At the r2SCAN+rVV10 level, BaCaCuBiO5 [P4mm] (remark: doubtful) shows a D(E) averaged from about 0.4 eV below to about 0.4 eV above EF of 0.197 states/eV per atom.
At the MS0 level, the (100) surface of LaRh2B2N [I4/mmm] (7.7 Å film) shows a computed bandgap energy of 0.00 eV.
According to r2SCAN, the (001) facet of Au6Ag5Cu [Immm] (12.1 Å slab) has a surface energy γ of 1.02 J m⁻².
At the PBEsol+DMFT level, the (100) facet of CaMnFeSi2 [I-4m2] (3.8 Å slab) shows a largest long-lived d-shell local moment in the paramagnetic state of 3.428 Bohr magnetons and a largest instantaneous d-electron local moment of 3.585 Bohr magnetons.
According to HSE06, TiNiGe [P-62m] has a D(E) averaged from about 0.4 eV below to about 0.4 eV above EF of 0.378 states/eV per atom, a modulus of rigidity (Hill average) of 84.98 GPa, a VRH Young's modulus of 219.3 GPa, a c11 of 263.1 GPa, a c12 of 112.7 GPa and a c13 of 139.9 GPa.
According to HSE06, a neutral Te vacancy (site 1 of 6) in Cd4Hg3SeTe6 [P1] (28-atom cell) has a computed largest energy gap near the Fermi level of 1.105 eV and a computed energy of the lowest unoccupied state relative to the highest occupied state of 1.105 eV.
According to HSE06, Hf4NbMoC2N4 [P1] has a computed bandgap energy of 0.00 eV.
According to r2SCAN-L, Zr2TaNbN4 [P3m1] has a D(E) averaged from about 0.4 eV below to about 0.4 eV above EF of 0.302 states/eV per atom.
According to TASK, Na3BaCa2Sb2Bi [Amm2] has a hole effective mass (harmonic mean over directions) of 0.466 m0.
According to HSE06, a neutral Ta vacancy in Ta2MoRh9 [P4/mmm] (48-atom cell, from the pure elements) (remark: doubtful: it includes the strain energy of another functional's geometry) has a defect formation energy of 4.63 eV.
According to PET-OMAD-S (machine-learned potential), the (100) facet of ScTiN [Pnma] (10.6 Å slab) (remark: doubtful: the cells may differ in a second way, such as a distortion that only some of them made, so their differences needn't come from the stated change) has a surface energy γ of 1.74 J m⁻².
At the LDA level, the (100) facet of MgZrN2 [Pnma] (9.6 Å slab) shows an electron affinity of 2.76 eV.
At the r2SCAN level, the (110) surface of TiTe4 [P4/mcc] (9.1 Å film) shows an avg. NN distance rNN of 2.778 angstrom, a slab thickness between the outermost nuclei of 8.569 angstrom and a shortest interatomic contact of 2.710 angstrom.
According to HSE06, the (010) facet of Zr3Co2Ga4 [C2/m] (8.1 Å slab) has a computed bandgap energy of 0.00 eV.
According to PET-OMat-S (machine-learned potential), Y3RhGa3Si2 [P-62m] has an enthalpy of formation of -0.81 eV per atom.
According to HSE06, tin-site magnesium (next to 2 Si and 2 Sn) in Sn4Ge3Si5 [Pm] (site fraction 1/8) has a computed energy of the lowest unoccupied state relative to the highest occupied state of 0.000 eV.
At the r2SCAN level, a neutral yttrium vacancy (next to 4 Ca and 8 Y) in CaMgY2 [P4mm] (simulation box of 32 atoms) shows a mean outward relaxation of the nearest neighbours around the defect of 0.018 angstrom and a maximum displacement of a host atom from its unrelaxed position of 0.094 angstrom.
According to HSE06, the (100) facet of VPd2NiGe2 [P2_1/m] (12.4 Å slab) (remark: doubtful: it includes the strain energy of another functional's geometry) has a surface energy γ of 0.94 J m⁻².
According to r2SCAN, nitrogen-site carbon (next to 3 Nb and 3 Zr) in Zr2TaNb3N6 [Pm] (site fraction 1/12) has a D(E) averaged from about 0.4 eV below to about 0.4 eV above EF of 0.332 states/eV per atom.
At the r2SCAN level, the (110) facet of ordered LaIn0.5Ga0.5 [Fm-3m] (8.1 Å slab) shows an avg. NN distance rNN of 3.277 angstrom, a slab thickness between the outermost nuclei of 6.109 angstrom and a shortest interatomic contact of 3.224 angstrom.
According to rev-vdW-DF2, a neutral antimony-on-indium antisite (next to 1 As and 3 N) in In4NAs2Sb [R3m] (simulation box of 32 atoms) has a D(E) averaged from about 0.4 eV below to about 0.4 eV above EF of 0.162 states/eV per atom.
According to HSE06, the (100) surface of Ta4Nb4Mo [I4/mmm] (9.8 Å film) (remark: doubtful: it includes the strain energy of another functional's geometry) has a surface energy γ of 2.57 J m⁻².
At the HSE03 level, a (110) film of Ti3WIr2 (t_film ≈ 9 Å, surface ∥ parent {110}_cubic, outermost Ir → Rh) shows a work function Φ of 4.48 eV.
According to r2SCAN50, a neutral yttrium vacancy (site 1 of 2) in YHBrI [P-6m2] (simulation box of 32 atoms) has a computed largest energy gap near the Fermi level of 3.626 eV, a total magnetization of the cell of 1 Bohr magnetons and a maximum local spin moment of 0.299 Bohr magnetons.